Q: What does r2SCAN give for Mn3Ru3ZnP4 (P-6m2, No. 187)?
A: The resistivity–mean free path product along the worst axis is 32.2 ×10⁻¹⁶ Ω m².

Q: What does r2SCAN give for Cu2Cr3SbS8 (R-3m, No. 166)?
A: The main component Vzz of the EFG tensor at Cu is 0.24 ×10²¹ V/m², the asymmetry parameter η of the Cu EFG tensor is 0.00, the size of the Cu NMR quadrupolar coupling CQ is 1.27 MHz, the Cu NQR frequency ν_NQR (highest line) is 0.635 MHz, the main component Vzz of the EFG tensor at Cr is -2.06 ×10²¹ V/m² and the asymmetry parameter η of the Cr EFG tensor is 0.10.

Task: estimate the r2SCAN result for ScVO4 (P2/c, No. 13).
Answer: number of 3d electrons per scandium atom in filled states 1.1, barycentre of the filled part of the Sc 3d band referenced to the valence band edge Ev -2.98 eV, number of 3d electrons per vanadium atom in filled states 2.8, barycentre of the filled part of the V 3d band referenced to the valence band edge Ev -3.66 eV, number of 2p electrons per oxygen atom in filled states 4.8 and barycentre of the filled part of the O 2p band referenced to the valence band edge Ev -2.57 eV

Q: What does r2SCAN give for Mg5PdAg4 (P4/mmm, No. 123)?
A: The average Bader charge of Mg is 1.56 e, the average Bader charge of Pd is -1.82 e and the average Bader charge of Ag is -1.49 e.

Q: What does r2SCAN+rVV10 give for AuSn3Se2 (I4/mmm, No. 139)?
A: The nearest-neighbour Au–Sn distance is 2.79 Å and the nearest-neighbour Sn–Se distance is 2.92 Å.

Task: estimate the r2SCAN result for LaNiOs (Imma).
Answer: main component Vzz of the EFG tensor at La -6.40 ×10²¹ V/m², asymmetry parameter η of the La EFG tensor 0.76, size of the La NMR quadrupolar coupling CQ 31.9 MHz, La NQR frequency ν_NQR (highest line) 6.41 MHz, main component Vzz of the EFG tensor at Ni -4.06 ×10²¹ V/m² and asymmetry parameter η of the Ni EFG tensor 0.39

Task: estimate the r2SCAN result for Ba2SrBiO6 (R-3, No. 148).
Answer: O magnetic moment 0.16 Bohr magnetons

Q: What does r2SCAN+rVV10 give for La5Se6 (C2/m, No. 12)?
A: The reflectance at 450 nm is 14 %, the reflectance at 550 nm is 17 %, the reflectance at 633 nm is 11 % and the reflectance at 650 nm is 10 %.